According to r2SCAN+rVV10, the band of the skeletal bend at CH bonded to two C and Ir (mixed with the rock of CH2 bonded to two C; the highest in wavenumber of 4 such; one mode per cell) at the reacting site after the step O-H* + Ir(MeCp)(chd) → O-Ir(chd)* + MeCpH (chd = 1,3-cyclohexadiene) on α-cristobalite SiO$_2$(101) slab bearing 4.9 single silanols (≡Si-OH) per square nanometer of surface (1.6 nm² per periodic cell) (remark: such values missed their lab check in r2SCAN+rVV10; the product may have lower forms) has a harmonic wavenumber of 1029 cm-1.